Computed values

Task: estimate the r²SCAN result for B on Si's site next to interstitial Li in diamond cubic Si (Fd-3m) (charge 0) (remark: such values missed their lab check; one k-point can split like atoms by about 0.3 eV; the frozen core may make Si's shifts 10 to 20% too large).
Answer: Si 2p binding-energy shift from the defect-free crystal in the initial-state approximation (average of 2 atoms 5.3 Å from the defect center) 0.13 eV

Q: What does r²SCAN give for a fluorine–germanium defect pair (F_O–Ge_Si) in low quartz (silica) (net charge -1 e) (remark: such values missed their lab check; the frozen core may make Si's shifts 10 to 20% too large)?
A: The initial-state Si 2p BE shift vs. pristine bulk (one atom, 1.5 Å from defect center) is -0.72 eV, the initial-state Si 2p BE shift vs. pristine bulk (one atom, 3.5 Å from defect center) is -0.69 eV, the initial-state Si 2p BE shift vs. pristine bulk (one atom, 3.6 Å from defect center) is -0.88 eV, the initial-state Si 2p BE shift vs. pristine bulk (one atom, 3.7 Å from defect center) is -1.01 eV, the initial-state Si 2p BE shift vs. pristine bulk (one atom, 3.9 Å from defect center) is -0.65 eV and the initial-state Si 2p BE shift vs. pristine bulk (one atom, 4.1 Å from defect center) is -1.05 eV.

Q: What does r²SCAN give for an oxygen–silicon defect pair (O_N–Si_N) in β-silicon nitride (P63/m) (q = 0, 3-fold coordinated N site, host N–Si bond lengths 1.73–1.74 Å) (remark: such values missed their lab check; the frozen core may make Si's shifts 10 to 20% too large)?
A: The initial-state Si 2p BE shift vs. pristine bulk (one atom, 1.0 Å from defect center) is -3.69 eV, the initial-state Si 2p BE shift vs. pristine bulk (one atom, 1.3 Å from defect center) is -0.23 eV, the initial-state Si 2p BE shift vs. pristine bulk (one atom, 2.2 Å from defect center) is -0.93 eV, the initial-state Si 2p BE shift vs. pristine bulk (one atom, 2.3 Å from defect center) is 0.90 eV, the initial-state Si 2p BE shift vs. pristine bulk (one atom, 2.8 Å from defect center) is -0.65 eV and the initial-state Si 2p BE shift vs. pristine bulk (one atom, 3.4 Å from defect center) is 0.51 eV.

Q: What does r²SCAN give for an oxygen–vacancy defect pair (O_C–V_Si) in 4H-silicon carbide (4H structure, charge state -2, at the silicon site coordinated by 4 C at 1.88 to 1.89 Å and the carbon site coordinated by 4 Si at 1.88 to 1.90 Å) (remark: such values missed their lab check; the frozen core may make Si's shifts 10 to 20% too large)?
A: The silicon 2p initial-state chemical shift in binding energy, referenced to the perfect lattice and averaged over the 2 atoms in the lower-valued of 2 distinct sets lying 2.3 Å from the centre of the defect is 0.38 eV, the initial-state ΔE_B(Si 2p) w.r.t. perfect crystal (one atom at r = 2.3 Å from defect center, higher-valued of 2 site types at this r) is 0.42 eV, the silicon 2p initial-state chemical shift in binding energy, referenced to the perfect lattice and averaged over the 3 atoms in the lower-valued of 2 distinct sets lying 3.2 Å from the centre of the defect is -1.23 eV, the silicon 2p initial-state chemical shift in binding energy, referenced to the perfect lattice and averaged over the 2 atoms in the higher-valued of 2 distinct sets lying 3.2 Å from the centre of the defect is -1.13 eV, the silicon 2p initial-state chemical shift in binding energy, referenced to the perfect lattice and averaged over the 2 atoms in the lower-valued of 2 distinct sets lying 4.0 Å from the centre of the defect is -1.24 eV and the initial-state ΔE_B(Si 2p) w.r.t. perfect crystal (one atom at r = 4.0 Å from defect center, higher-valued of 2 site types at this r) is -1.19 eV.